DFT results

PET-OMAD-S (machine-learned potential) gives a neutral Sn vacancy (site 2 of 6) in Si7GeSn6 (space group Imm2) (28-atom cell, from the pure elements) a formation energy of 1.67 eV.

r²SCAN predicts that Ga substituting for Ni (next to 3 Co, 3 Cu and 6 Ni) in CoNiCu2 (space group P3m1) (12.5% Ga) has a density of states within about 0.4 eV of the Fermi level of 0.607 states/eV per atom, a spin polarisation near the Fermi level of -39.71 %, a net spin moment of the cell of 16.38 μB and a largest spin moment on one atom of 1.929 μB.

r²SCAN predicts that tetragonal Bi3 K2 Mg4 Rb2 Sb1 (space group #107) has a shear modulus (Hill average) of 13.54 GPa, a Young's modulus (Hill average) of 33.59 GPa, an energy of mixing from RbKMg2Bi2 and RbKMg2Sb2 in the P4mm structure of 1.253 meV/atom, a Poisson's ratio (Hill average) of 0.240, a longitudinal speed of sound in a polycrystal of 3.001 km/s and a transverse speed of sound in a polycrystal of 1.754 km/s.

PET-OMat-S (machine-learned potential) gives the Va(Al) (q = 0) defect (next to 2 As and 2 P) in monoclinic Al3 As3 In2 P2 (space group #8) (pure-element reservoirs, 30-atom supercell) a formation energy of 4.19 eV.